Calculated properties

## NaAuI6 in P-1, no. 2
hybrid DFT (HSE06) results
lattice parameter along the a axis: 4.827 Å
b-axis lattice constant: 7.674 Å
lattice parameter c: 10.56 Å
crystal density: 4.251 g/cc
average nearest-neighbor distance: 2.738 Å

## NpIr2Si2 in P4/nmm, no. 129
WC results
remark: not the ground state
average DOS within approximately ±0.2 eV of the Fermi level: 1.814 states/eV per atom
spin polarization near E_F: 74.37 %
maximum spin magnetic moment on a single atom: 3.305 μB

## YNi2Ga in P63/mmc, no. 194
DFT (r2SCAN) results
ΔE_f: -0.58 eV per atom

## Cu2CaGeS2Te2 in P1, no. 1
hybrid DFT (HSE06) results
calculated direct band gap: 1.841 eV

## RbCaSbCl6 in P312
DFT (r2SCAN) results
electron effective mass m*: 1.24 mₑ

## Ba3Mg2Cu2Bi4 in P-3m1, no. 164
hybrid DFT (HSE06) results
calculated direct band gap: 0.535 eV

## C14H24Ge2 in C2/m, no. 12
MVS results
calculated direct band gap: 5.191 eV

## BaZrPb2O6 in P4mm
SOGGA11-X results
calculated direct band gap: 4.544 eV

## C13H12N2O2 in P-1, no. 2, +1.6% biaxial strain in the (001) plane
rVV10 results
total energy per atom referenced to zero strain: 0.173 meV atom⁻¹
half-trace of the in-plane stress tensor (compression negative): 0.198 GPa

## CsCuF6 in R-3
PET-MAD-S 1.6 (machine-learned potential) results
volume per atom: 16.7 A^3/atom

## Hf2W2N3 in Imm2, no. 44
DFT (r2SCAN) results
longest W–X distance (X = first-shell neighbor): 2.323 Å

## Lu2CuN3 in Immm, no. 71, on the lattice of La2CuN3
DFT (PBEsol) results
average nearest-neighbor distance: 2.102 Å
average distance from the Lu site to its 7 nearest neighbors: 2.595 Å